Simulation summary

| Formula | System | Method | Remark | Result |
|---|---|---|---|---|
| bare Mo(110) | reaction [C2H5O]* + Mo(cht)(CO)3 → [C2H5O]Mo(cht)(CO)2* + CO (Mo(cht)(CO)3 = tricarbonyl(cycloheptatriene)molybdenum) at a full inhibitor layer of ethanol (bound by EtOH → C2H5O* + ½ H2; 5.9 per nm²), less one molecule per cell,, 1.54 nm² cell | r2SCAN+rVV10 | not checked against measurements; from a constrained structure, not a true saddle; the reference layer relaxed to a lower form; the top may be a constrained point on the way into the layer | E_TS − E(separated reactants) 0.73 eV |
| hydroxylated m-ZrO2(-111) with 4.5 bridging OH/nm² | reaction MoOCl4 → MoOCl3* + Cl*, 1.33 nm² supercell | HSE06-D3(BJ)//r2SCAN+rVV10 | r2SCAN+rVV10 missed its lab check on barriers | E_TS − E(separated reactants) -1.80 eV |
| organosilica glass (SiCOH) with Si:CH3 = 3:2 (model composition Si27C18O45H54) | reaction Si-O + HBr → Si-Br + H-O of one molecule with one Si-O bond, mean from a sample of 3 typical bonds | PBE0-D3(BJ) on r2SCAN+rVV10 geometries | barely checked against measurements; the glass is a bond-switching model; probably about 0.2 eV too low, to judge by coupled cluster on molecules | relative TS energy ΔE_TS (w.r.t. the gas-phase reactant and guest-free glass) 1.25 eV; activation energy E_a from the lowest-energy pre-reaction state at the bond 1.62 eV |
| amorphous SiO2 surface with an OH density of 4.1 nm⁻² | reaction Mo(CO)6 → Mo(CO)5* + CO at a full inhibitor layer of pivalic acid (bound by tBuCOOH + OH* → C5H9O2* + H2O; 2.8 per nm²), less one molecule per cell,, 1.45 nm² supercell | HSE06-D3(BJ)//r2SCAN+rVV10 | not checked against measurements; one patch of a glass that a learned potential made; the slab has a lower form | E_TS − E(separated reactants) 0.67 eV; activation energy from the adsorbed state 1.41 eV; TS energy on the inhibited surface relative to that on the uninhibited surface, each at its best site 0.41 eV; energy change of reaction from isolated reactants to adsorbed products 0.26 eV; energy of the separated products relative to the separated reactants 0.55 eV |
| amorphous Al2O3 surface with an OH density of 7.2 nm⁻² | reaction O-H* + MoO2Cl2 → O-MoO2Cl* + HCl at a full inhibitor layer of iodoethane (bound by EtI + H* → C2H5* + HI; 4.5 per nm²), 1.11 nm² supercell | ωB97M-V//r2SCAN+rVV10 | not checked against measurements; a higher saddle may lie on the way; an unconfirmed saddle; one patch of a glass that a learned potential made; the slab has a lower form | E_TS − E(separated reactants) -0.52 eV; activation energy from the adsorbed state 0.55 eV |
| β-Si3N4(0001) with 6.0 OH/nm² and 6.0 NH/nm² | reaction O-H* + Ru(EtCp)2 → O-Ru(EtCp)* + EtCpH (Ru(EtCp)2 = bis(ethylcyclopentadienyl)ruthenium) at a full inhibitor layer of (dimethylamino)trimethylsilane (bound by SiMe3(NMe2) + H* → SiC3H9* + C2H7N; 2.0 per nm²), 1.50 nm² supercell | ωB97M-V//r2SCAN+rVV10 | not checked against measurements; an unconfirmed saddle; the slab has a lower form | E_TS − E(separated reactants) 2.87 eV; activation energy from the adsorbed state 3.60 eV; TS energy on the inhibited surface relative to that on the uninhibited surface, each at its best site 1.78 eV |
| Cu (111), bare | reaction HfCl4 → HfCl3* + Cl* at a full inhibitor layer of (dimethylamino)dimethyl(octyl)silane (bound by SiMe2(nOct)(NMe2) → SiC12H28N* + ½ H2; 1.3 per nm²), 1.48 nm² supercell | optB88-vdW//r2SCAN+rVV10 | not checked against measurements; the inhibitors move aside, over an unknown barrier; the top may be a constrained point on the way into the layer | E_TS − E(separated reactants) 0.13 eV; TS energy on the inhibited surface relative to that on the uninhibited surface, each at its best site 0.83 eV |
| Ru (0001), bare | reaction HfCl4 → HfCl3* + Cl* at a full inhibitor layer of iodoethane (bound by EtI → C2H4* + I* + ½ H2; 2.5 per nm²), 1.57 nm² supercell | r2SCAN+rVV10 | not checked against measurements; an unconfirmed saddle; the inhibitors move aside, over an unknown barrier | E_TS − E(separated reactants) 0.35 eV; activation energy from the adsorbed state 0.93 eV; TS energy on the inhibited surface relative to that on the uninhibited surface, each at its best site 3.17 eV |